Simulation summary

Na2Ta2O5 (space group P42/mmc) was studied in DFT (r2SCAN), where its formation energy per atom equals -2.54 eV per atom.
Ge₄NiPd₃Y₂ (space group No. 115) (element: Y) was studied in a learned potential, harmonic, on a structure that the potential relaxed and DFT didn't, where its lowest zone-center optical phonon frequency (MLIP, imaginary shown as negative) equals 64 cm⁻¹, its highest Γ-point phonon frequency without LO-TO splitting (machine-learning potential) equals 268 cm⁻¹, its lowest phonon frequency at cell-doubling wavevectors from a machine-learning potential (negative if imaginary) equals 39 cm⁻¹, its largest imaginary phonon frequency from a machine-learning potential (given as negative, 0 if none) equals 0 cm⁻¹, its MLIP maximum phonon frequency equals 269 cm⁻¹ and its mean phonon frequency ⟨ω⟩ (MLIP) equals 151 cm⁻¹.
Na5BiMo4O16 (space group I41/a) (temperature: 300) was studied in Boltzmann equation in PET-MAD, on a structure that the potential relaxed and DFT didn't, where its mean LTC at room temperature (phonon Boltzmann equation, machine-learned force field) equals 1.02 W/m-K, its lattice thermal conductivity (LTC) along the highest-LTC direction, MLFF-based BTE, 300 K equals 1.03 W/m-K, its lattice contribution to the thermal conductivity at room temperature, minimized over direction (Boltzmann equation, ML interatomic potential) equals 1.00 W/m-K, its κL,max/κL,min at room temperature (MLIP, BTE) equals 1.04, its mean lattice contribution to the thermal conductivity at room temperature with all elements monoisotopic (Boltzmann equation, machine-learnt potential) equals 1.03 W/m-K and its average phonon linewidth-to-frequency ratio at room temperature from the Boltzmann transport equation with a machine-learned interatomic potential equals 5.0 %.
CaCu₄P₂ (space group No. 166) was studied in hybrid DFT (HSE06), where its mean atomic volume equals 15.1 A^3/atom.